## tetragonal Ti<sub>2</sub>VAu (P4/mmm)
DFT (PBEsol) results
lowest zone-centre optic mode frequency (negative when imaginary): 130.6 1/cm

## tetragonal TiNi<sub>6</sub>P (P4/mmm)
MACE-MPA-0 (machine-learned potential) results
lowest zone-centre optic mode frequency (negative when imaginary): 19.96 1/cm

## hexagonal TaCu<sub>3</sub> (P6<sub>3</sub>/mmc)
EAM (force field) results
lowest zone-centre optic mode frequency (negative when imaginary): 76.27 1/cm

## Hf3Sn2O10 (R-3m)
PET-OMat-S (machine-learned potential) results
lowest zone-centre optic mode frequency (negative when imaginary): 65.90 1/cm

## orthorhombic TaWCo<sub>3</sub>Al<sub>3</sub> (Pmm2)
DFT (PBEsol) results
lowest zone-centre optic mode frequency (negative when imaginary): -28.12 1/cm

## Nb2IrGe2 (P4/mbm)
MACE-MPA-0 (machine-learned potential) results
lowest zone-centre optic mode frequency (negative when imaginary): 31.76 1/cm

## SrGeH6 (Fm-3m)
PBEsol+D3(BJ)-ATM results
lowest zone-centre optic mode frequency (negative when imaginary): -256.0 1/cm
mean high-frequency relative permittivity: 3.601
mean long-wavelength refractive index: 1.898
birefringence (n<sub>e</sub> − n<sub>o</sub>): 0.000

## Ac2HfN2Se2 (I4/mmm)
SevenNet-0 (machine-learned potential) results
lowest zone-centre optic mode frequency (negative when imaginary): 54.78 1/cm

## orthorhombic TlNa<sub>2</sub>Bi (Pmmn)
DFT (PBEsol) results
lowest zone-centre optic mode frequency (negative when imaginary): 31.13 1/cm

## tetragonal CsAuC<sub>2</sub> (P4<sub>2</sub>/mmc)
BLYP+D3(BJ) results
lowest zone-centre optic mode frequency (negative when imaginary): 22.06 1/cm

## orthorhombic Cs<sub>4</sub>Ag<sub>2</sub>AsBi (Amm2)
MACE-MPA-0+D3(BJ) (machine-learned potential) results
lowest zone-centre optic mode frequency (negative when imaginary): 31.15 1/cm

## tetragonal Cd<sub>2</sub>ZnSe<sub>2</sub>Te (I-4m2)
Stillinger-Weber (force field) results
lowest zone-centre optic mode frequency (negative when imaginary): 69.59 1/cm